Simulation summary

We ran transition-state theory on r2SCAN-D4//PBE0-D3(BJ) on the gas-phase reaction TiCl3(OEt) → TiCl3(OH) + C2H4 (remark: not checked against measurements) and found that its common logarithm of the unimolecular rate coefficient in the high-pressure limit (s⁻¹), 200 °C is -11.3, its common logarithm of the unimolecular rate coefficient in the high-pressure limit (s⁻¹), 300 °C is -6.9 and its common logarithm of the unimolecular rate coefficient in the high-pressure limit (s⁻¹), 400 °C is -3.7.

We ran DFT-HSE06 on a single Cl-for-O substitution in a low-density model of amorphous InGaZnO4 at 4.75 g/cm³ (O site originally coordinated by Ga (1.82 Å) and two In (2.06 and 2.11 Å)) (remark: a learned potential made the glass; not checked against measurements; one site in one model; the ion has left its site, so it's more like an interstitial near a neutral vacancy; a lower form of another sort isn't counted) and found that its (1-/1+) charge transition level below the CBM is 0.07 eV.

We ran DFT-PBEsol on Zr2Si (amorphous) (generated by melt quenching) (remark: a learned potential made the glass) and found that its mass-to-volume ratio m/V is 5.96 g/cm^3 and its volume change from the I4/mcm crystal with as many atoms (uncertain by 0.5 points or more) is 3.6 %.

We ran DFT-r2SCAN on Cu occupying Mo sites at the (211) twin boundary of C11b MoSi2 (solute on the roomiest Mo site, 0.85 nm² of boundary per solute atom) (remark: not checked against measurements) and found that its energy change on moving the solute from a substitutional site in bulk MoSi2 to the segregation site is -0.62 eV.

When a C atom (in CF2; bonded to 2 F, and to Ni of the surface) of reacted CF3 (split into CF2 (on Ni) and F (on Al)) on clean NiAl(110) (adsorbed at an areal density of 1.08/nm²) is calculated with RPBE ΔSCF on r2SCAN+rVV10 geometries (remark: not checked against measurements; other products may be lower), the shift in C 1s core ionisation energy (binding energy plus adsorbate-free surface work function) relative to carbon attached to 4 H in CH4 gas is 0.91 eV.

When a top Zn atom (originally bonded to 3 O) carrying 2 Cl and 1 TMEDA (the surface has 2 H on its O atoms; TMEDA = tetramethylethylenediamine) on bare (10-10) face of hexagonal wurtzite ZnO (cell area 1.34 nm²) is calculated with r2SCAN+rVV10 (remark: a state may be metastable), the Bader charge on Zn is 1.20 e, the total Bader charge on the ligands is -1.07 e, the outward relaxation of the Zn atom is 1.92 Å, the smallest bond length linking the zinc atom to the surface is 1.89 Å and the remaining surface coordination of the Zn atom, ligands excluded is 1.

We ran LC-ωPBE-D3(BJ)/SMD//B3LYP-D4 on breaking of the Al–O bond in the Al2O3 model compound Al(OH)2(H2O)-OAl(OH)2(H2O) by the HO2⁻ ion (its O–O bond remaining unbroken) under aqueous conditions (1 M etchant, 3 more waters treated explicitly, bond from the metal to the incoming group forms first) (remark: this method missed its lab check; the metal has fewer neighbors than in many solids, so may react far more easily than its film; the metal may hold too few waters; ωB97M-V's barriers on metals are below measured ones; forms with a further bridge, which can be much lower, were left out) and found that its ΔG‡ at 25 °C (maximum rise in G from the reactants or any prior minimum) is 52.3 kJ mol⁻¹ and its decadic logarithm of the Eyring–Polanyi rate per bond in s⁻¹ at 25 °C with etchant at 1 mol dm⁻³ is 3.6.

We ran transition-state theory on optB88-vdW//r2SCAN+rVV10 on trichloro(cyclopentadienyl)hafnium adsorbed on clean molybdenum (110) surface (supercell area of 1.12 nm²) (remark: not checked against measurements; the adsorbed molecule has a nearly broken bond) and found that its Arrhenius E_des for intact molecular desorption at 250 °C is 2.73 eV, its log10(k_des/s⁻¹) for molecular desorption at 150 °C is -14.1, its log10(k_des/s⁻¹) for molecular desorption at 250 °C is -7.8, its log10(k_des/s⁻¹) for molecular desorption at 350 °C is -3.6 and its log10(k_des/s⁻¹) for molecular desorption at 450 °C is -0.6.

When gaseous GeBrI2⁺ (singlet, cation of: bromodiiodogermyl radical) is calculated with ωB97X-D3(BJ), the harmonic normal-mode frequency no. 1 of 6 counted from the lowest is 71 cm-1, the harmonic normal-mode frequency no. 2 of 6 counted from the lowest is 84 cm-1, the harmonic normal-mode frequency no. 3 of 6 counted from the lowest is 108 cm-1, the harmonic normal-mode frequency no. 4 of 6 counted from the lowest is 212 cm-1, the harmonic normal-mode frequency no. 5 of 6 counted from the lowest is 361 cm-1 and the harmonic normal-mode frequency no. 6 of 6 counted from the lowest is 394 cm-1.

We ran DFT-HSE06 on a molecule of N2 occupying an interstice in an amorphous oxide of In and Ga in the atomic ratio 3:1 (at a site beside a void where it rests at charge 0 as an N2 molecule, with N bonded to In at 2.60 Å, and N bonded to In at 2.49 Å, Fermi level at the conduction band minimum, against N2 gas) (remark: a learned potential made the glass; not checked against measurements; without dispersion; one site in one model) and found that its formation energy of the defect in the 0 charge state is 2.09 eV.

We ran RPBE ΔSCF on r2SCAN+rVV10 geometries on a Xe atom (bonded to Ru of the surface) of reacted XeF2 (split into Xe (on Ru), F (on Al) and F (on Al and Ru)) on clean RuAl(110) (adsorbed at an areal density of 1.00/nm²) (remark: its lab check passed, but had no case like this; other products may be lower) and found that its xenon 3d5/2 electron binding energy below the Fermi level after calibration against a single experimental peak is 670.24 eV.

When substitutional Zn on the Nb site in ferroelectric LiNbO3 in No. 161 (best-case growth conditions for incorporation, μ_Zn = -2.19 eV and μ_Nb = -7.72 eV with the elemental standard states as zero) is calculated with r2SCAN with HSE06 band edges (remark: not checked against measurements), the formation energy with the Fermi level at midgap is 2.25 eV.

We ran r2SCAN+rVV10 on the reaction Mg* + 2 F* + 2 Al(CH3)3(g) → Mg vacancy + Mg(CH3)2(g) + 2 AlF(CH3)2(g) at a top Mg atom (originally bonded to 5 F) on MgF2 (110) surface (cell area 1.58 nm²) (remark: this method missed its lab check on which materials etch) and found that its overall energy of reaction per atom etched is 6.14 eV.

When the fcc Al(111) / Si-terminated fluorite NiSi2(111) junction (layers listed bottom to top, 13:7 commensurate supercell, up to 0.5% strain, close-packed directions misaligned by 5° between successive crystals) is calculated with LAK + Landauer transport (remark: the same calculation in r2SCAN missed its lab check on sharp joins of pure metals; an idealized interface), the Sharvin-corrected specific resistance is 1.95 fΩ m², the electron reflection coefficient R (mean), bottom Al side incidence is 77.7 %, the R̄ for electrons incident from the upper NiSi2 is 42.7 % and the Landauer conductance per unit area is 0.3092 ×10¹⁵ S/m².

We ran r2SCAN+rVV10 on wurtzite AlN with Gd on 8.33% of the cation sites (stress-free, one quasi-random Al44Gd4N48 cell, uniform polarization reversal through the layered hexagonal structure) (remark: this method missed its lab check; real films switch at far lower fields) and found that its intrinsic Ec from the steepest slope of the path (forward) is 29.9 MV/cm and its backward-switching intrinsic Ec, from the steepest gradient of the energy–polarization path is 29.8 MV/cm.

We ran r2SCAN molecular dynamics on one impact of a neutral 8 eV He atom on clean (100) surface of tungsten (normal impact, in-plane distance from the aim point 1.08 Å for outermost-layer W and 1.44 Å for W at depth 1.5 Å, sample at 0 K, depths referenced to the topmost host atom, negative outward) (remark: one trajectory, not a mean) and found that its rise in potential energy 23.5 fs into the simulation is 3.67 eV, its rise in potential energy 34.1 fs into the simulation is 3.94 eV, its rise in potential energy 38.4 fs into the simulation is 1.24 eV, its rise in potential energy 42 fs into the simulation is 0.48 eV, its rise in potential energy 49 fs into the simulation is 0.21 eV and its rise in potential energy 91.3 fs into the simulation is 0.43 eV.

We ran DFT-r2SCAN on the β-Ga2O3 (-311)-TB (remark: not checked against measurements) and found that its grain-boundary energy, γGB is 1.022 J m-2 and its grain boundary expansion (excess volume per unit area) is 0.24 Å.

We ran LAK on r2SCAN geometries on an O atom (bonded to 1 Ga and 3 Zn; 3.44 Å from the defect) at an O vacancy (charge 0; the missing O was bonded to 4 Zn; nearest metals Zn at 1.7 Å, Zn at 1.9 Å, Zn at 1.9 Å, Zn at 3.0 Å and In at 3.4 Å) in amorphous In-Ga-Zn oxide (In:Ga:Zn = 1:1:4) (remark: such values missed their lab check; a learned potential made the glass) and found that its electric quadrupole coupling constant C_Q of the O-17 nucleus is 3.19 MHz.

When a substrate-free HfO2 film 8 cation layers thick, cut parallel to the (-111) plane of the monoclinic P21/c crystal (lateral cell dimensions optimized, as-cut areas used, no adsorbates) is calculated with r2SCAN+rVV10 (remark: the same calculation in HSE06 missed its lab check; the k-mesh can miss a band edge), the ionization energy from the bulk VBM averaged over both surfaces is 7.29 eV.

When a defect pair of substitutional N on the O site and substitutional C on the Al site in sapphire (Al2O3) (charge -1, spin 1/2, about C1 symmetry, nucleus: Al with 5 O at 1.87 to 1.99 Å and 1 N at 2.01 Å, 2.87 Å from the atom with the most spin) is calculated with PBEsol on HSE06 geometries (remark: this charge is never the stable one; the sign means little, as η is near 1), the ²⁷Al nuclear quadrupole coupling constant (NQCC) is -3.09 MHz.

We ran PBE0-D3(BJ)/SMD//B3LYP-D4 on the aqueous cleavage of the Ge-Si bond of GeH(SiH3)F-SiH3 (a cluster model of SiGe) by water (3 further explicit waters, in pure water, associative path) (remark: this method missed its lab check; ωB97M-V's barriers for Ge and SiGe are far above those from measured etch rates) and found that its ΔG‡ at 25 °C (maximum rise in G from the reactants or any prior minimum) is 154.5 kJ mol⁻¹ and its log10 of the pseudo-first-order Eyring rate constant per bond in s⁻¹ at 25 °C in pure water is -14.3.

When interstitial S diffusion in cubic Rh in No. 225 is calculated with RPBE on rescaled r2SCAN geometries (remark: not checked against measurements; the small cell strains the saddle, raising its energy), the migration energy for three-dimensional diffusion excluding zero-point energy is 1.78 eV and the ZPE-corrected 3D migration barrier (ZPE from r2SCAN) is 1.76 eV.

When Si-terminated NbSi2(10-12) with one Nb atom 1.2 Å below the surface replaced by O (O displaced from the lattice site after relaxation) is calculated with BEEF-vdW on rescaled rev-vdW-DF2 geometries (remark: the same calculation in rev-vdW-DF2 missed its lab check on pure metals), the substitution energy of O for Nb (O referenced to gas-phase H2O minus H2, Nb to solid Nb) is 1.70 eV and the energy of segregation from the corresponding site 4.1 Å deep to this site (negative if favorable) is -2.69 eV.

We ran PBE0-D3(BJ)//ωB97X-D3(BJ) on gaseous Sc(OMe) (name: methoxoscandium) (remark: not checked against measurements; not a one-electron transition, so may not be a spectrum's first strong band) and found that its ionisation energy (vertical) is 5.97 eV.

We ran ωB97M-V//r2SCAN+rVV10 on HNEt2 adsorbed on bare monoclinic ZrO2(-111) (coverage 0.75 × 10¹⁴ cm⁻², molecular state) and found that its binding energy to the surface (negative if bound) is -1.65 eV.

We ran PBE0-D3(BJ)/SMD//B3LYP-D4 on Si–O bond cleavage in Si(OSiH3)F2-OSiH3 (a cluster model of SiO2) by aqueous NH2OH attacking through its O atom (3 extra explicit H2O, [etchant] = 1 M, associative pathway) (remark: this method missed its lab check; the change with temperature is unreliable) and found that its decadic logarithm of the Eyring–Polanyi rate per bond in s⁻¹ at 80 °C with etchant at 1 mol dm⁻³ is 3.2.

When ZrO2:(La,F) in the polar Pca2₁ phase, 3.12% cation-site La and 1.56% anion-site F (unstressed, disorder represented by a single Zr31LaO63F quasirandom cell) is calculated with DFT (LDA) (remark: not checked against measurements), the average high-frequency dielectric constant ε∞ is 5.45.

We ran B3LYP-D4/C-PCM with no outer waters on [Zn(C2H7NO)(H2O)4]2+ (solvent: water) (octahedral, singlet, ligand bound by 1 alcohol OH and 1 amine N, protonated at coordinated alcohol O; ligand, in any protonation state: ethanolamine) and found that its O–H bond length for the most positively charged H is 0.971 Å, its zero point energy EZP is 520.4 kJ mol⁻¹ and its coordination number of Zn is 6.

We ran ωB97X-D3(BJ) on gaseous SiF2(NEt2)⁻ (singlet, anion of: (diethylamido)difluorosilicon) and found that its zero-point energy is 3.918 eV.

We ran DFT-r2SCAN on a substitutional Li dopant in diamond cubic Si (charge state -1, 2 unpaired electrons) (remark: rough, as its electronic state depends on the k-points) and found that its Li off-site displacement Δr is 0.03 Å.

We ran ωB97M-V/SMD//B3LYP-D4 on the aqueous cleavage of the Si-N bond of SiF3-NHSiH3 (a cluster model of silicon nitride) by water (helped by H2PO4⁻) (3 further explicit waters, etchant at 1 mol/L, associative path) (remark: this method missed its lab check) and found that its electronic energy of the pre-reaction complex with respect to the separated reactants is -34.3 kJ mol⁻¹, its TS1 electronic energy relative to infinitely separated reactants (Si-O bond forming, 3 H transfers) is -26.7 kJ mol⁻¹, its electronic energy of INT1 (adduct) relative to the isolated reactants is -75.4 kJ mol⁻¹, its ΔE_elec of the H-transfer transition state TS2 vs. separated reactants is -44.1 kJ mol⁻¹, its electronic energy of the addition intermediate Int2 relative to the separated-reactant asymptote is -80.6 kJ mol⁻¹ and its Eel(TS3, Si–O forming) − Eel(separated reactants) is -61.2 kJ mol⁻¹.

When the third transition state in the aqueous cleavage of the Si-O bond of SiF3-OSi(OH)F2 (a cluster model of SiO2) by OH⁻ (3 further explicit waters, etchant at 1 mol/L, associative path; at this point: Si-O forms) is calculated with ωB97M-V/SMD//B3LYP-D4, the WBI of the Si–O bond to the leaving group is 0.56, the intrinsic atomic orbital partial charge on the central silicon atom is 1.99 e, the q_IAO(leaving O) is -1.03 e and the Wiberg bond index of the forming Si–O bond is 0.07.